First-principles data

tetragonal Cd3GaO4 [I-42m, tetragonal]
functional: DFT (r2SCAN)
r2SCAN resistivity of a square wire of width 8 nm at 300 K, including any spin-orbit correction: 63.4 μΩ·cm
r2SCAN Drude scattering time τ of electrons at 300 K, including any SOC correction: 13.8 fs
phonon-limited resistivity at 77 K from the Ziman formula (r2SCAN, including any spin-orbit correction): 4.43 μΩ·cm
plasma frequency ω_p (r²SCAN, with any spin-orbit correction): 3.61 eV
phonon-limited TCR at 300 K (r2SCAN, including any SOC correction): 0.390 % per K
maximum-to-minimum directional resistivity ratio from r2SCAN with any spin-orbit coupling correction: 1.09

rhombohedral LiMgAlMo3O12 [R-3, rhombohedral]
functional: r2SCAN with independent particles and HSE06's gap, at long wavelengths
Δn(ω→0) in the IPA: 0.006
long-wavelength refractive index (IPA): 1.85

D03 trimanganese silicide, (110) surface plane
functional: DFT (r2SCAN)
surface energy γ: 1.78 J m⁻²

orthorhombic LiFeF3 [Cmc2_1, orthorhombic]
functional: r2SCAN+U
maximum on-site magnetic moment: 3.43 Bohr magnetons
magnetic polarization J: 0.00 T
energy advantage of parallel spin alignment over the best alternative arrangement: -10 meV per magnetic atom

rhombohedral Mg2BiN [R-3m, rhombohedral]
functional: DFT (r2SCAN)
bulk modulus: 76 GPa

orthorhombic Hf2O [Pnnm, orthorhombic]
functional: DFT (r2SCAN)
calculated density: 13.62 g/cm^3
energy relative to competing phases: 41 meV atom⁻¹
cohesion energy: 7.14 eV/atom
total density of states (TDOS) at E_F: 0.25 per eV per atom

Sn2Sb2Te4S [P-3m1]
functional: G0W0@r2SCAN
fast impact-ionisation onset E_onset (electrons, G0W0): 3.13 eV
calculated G0W0 quasiparticle gap used in the ionisation rate calculation: 0.39 eV
G0W0 onset energy for rapid impact ionization by hot holes: 3.2 eV
one-shot GW lifetime of electrons 15 eV above the bottom of the conduction band: 0.42 fs

monoclinic Ni2V8O15 [C2/c, monoclinic]
functional: r2SCAN+U
calculated density: 5.10 g/cm^3
energy relative to competing phases: 19 meV atom⁻¹
total density of states (TDOS) at E_F: 0.14 per eV per atom

cubic BaPt6P2 [Pa-3, cubic]
functional: DFT (r2SCAN)
E_p,mid/E_p,max of the three principal plasma energies: 1
integrated solar absorptance A_sol of an optically flat surface: 45 %
light transmittance τ_v of a layer of thickness 10 nm under daylight illumination: 27 %
plasmonic figure of merit −ε′/ε″ at 532 nm: 0.00
reflectance (532 nm): 48 %
polarization-dependent reflectance difference (532 nm): 0 points

orthorhombic NbWB [Cmcm, orthorhombic], wavelength: 555, thickness: 200
functional: PBEsol, from the optical spectrum
plasma frequency ω_p of the free electrons: 4.51 eV

cubic MgHfIr2 [Fm-3m, cubic]
functional: DFT (r2SCAN)
bulk modulus: 203 GPa

mcconnellite (copper(I) chromite), temperature: 300, grain: 20, mass of: O, mass: 27.0
functional: Boltzmann equation in r2SCAN+U, with O's mass set to 27
remark: without scattering by spins
Tr(κ_ph)/3 at T = 300 K from the phonon Boltzmann equation at the r2SCAN+U level, with one atomic species assigned a different mass: 54.83 W/mK
maximum directional κ_lat at T = 300 K from the phonon BTE with r²SCAN+U force constants and an artificial mass for one element: 58.41 W/mK
lattice thermal conductivity along the least conductive direction at 300 K (BTE, r2SCAN+U, atomic mass of one element modified): 53.03 W/mK
κ_L,max/κ_L,min at 300 K with the mass of one element modified (r²SCAN+U, BTE): 1.10
r2SCAN+U BTE mean phonon thermal conductivity κ_ph at 300 K with no isotope disorder and the mass of one element substituted: 56.23 W/mK
lattice thermal conductivity along the a axis at 300 K from the Boltzmann transport equation using r²SCAN+U, with the mass of one element altered: 53.03 W/mK

BeInAlTe4 [I-4]
functional: DFT (r2SCAN)
κ_L along the highest-κ direction at 300 K (r2SCAN, BTE): 5.59 W/mK

rhombohedral Sc3Zr2N4 [R-3m, rhombohedral]
functional: phonons alone in r2SCAN, at 300 K
electron λ_mfp (300 K, r2SCAN, any SOC correction applied): 5.8 nm
electron-phonon resistivity ρ_e-ph at T = 300 K: 33.52 μΩ·cm

monoclinic TiNb2C3 [C2/m, monoclinic]
functional: DFT (r2SCAN)
bulk modulus: 296 GPa

wolframite indium orthotantalate
functional: hybrid DFT (HSE06)
κ_L along a at 300 K (HSE06, BTE): 12.06 W/mK
lattice thermal conductivity along the b axis at 300 K from the Boltzmann transport equation with HSE06: 9.06 W/mK
c-axis lattice thermal conductivity at 300 K from the Boltzmann transport equation with HSE06: 15.34 W/mK
mean free path above which phonons carry half of the heat at 300 K (Boltzmann transport, HSE06): 46.6 nm
average lattice thermal conductivity without isotope scattering at 300 K from the Boltzmann transport equation using HSE06: 12.17 W/mK
four-phonon scattering rate normalized to the total rate for heat-carrying phonons at 300 K (BTE at the HSE06 level): 3.7 %

monoclinic TlHPO3 [P2_1/c, monoclinic]
functional: BSE on r2SCAN
X-ray linear dichroism (XLD) at the phosphorus K edge: 0.52 Mb
Bethe-Salpeter exciton binding energy E_b of the first P 1s absorption peak: 0.4 eV

rhombohedral Sr2SeS [R-3m, rhombohedral]
functional: DFT (r2SCAN)
modulus of rigidity (G): 32 GPa
Young's modulus: 79 GPa

monoclinic Ge4SiSe6 [Cc, monoclinic]
functional: r2SCAN+rVV10
cell volume per atom: 26.4 Å^3/atom

tetragonal Hf2W3Re2 [I4/mmm, tetragonal]
functional: DFT (r2SCAN)
calculated bandgap: 0.00 eV

orthorhombic Cu2MnTe3 [Imm2, orthorhombic]
functional: phonons alone in PBEsol, with the spins held in order, at 300 K
electron-phonon resistivity ρ_e-ph at T = 300 K: 51.66 μΩ·cm
electron MFP for e-ph scattering ℓ_e-ph(300 K): 3.97 nm

monoclinic HfSnO4 [P2/c, monoclinic]
functional: HSEsol
magnetic moment: 0.00 μB per atom

orthorhombic HfTiN [Cmmm, orthorhombic]
functional: G0W0@r2SCAN
τ_e at 2 eV (G₀W₀): 4.7 fs
mean free path for inelastic scattering of 2 eV electrons at the G0W0 level: 1.4 nm
mean free path for inelastic scattering of 5 eV electrons at the G0W0 level: 0.3 nm
hot-hole lifetime at 2 eV (G0W0): 4.0 fs
G0W0 hole inelastic mean free path at 2 eV: 1.0 nm

monoclinic Sc2FeC2 [C2/m, monoclinic]
functional: DFT (r2SCAN)
magnetic moment: 0.00 μB per atom